Simulation summary

| crystal | space group | theory | bulk modulus [GPa] |
|---|---|---|---|
| Ni12Pt3Al | P4/mmm | DFT-r2SCAN | 214 |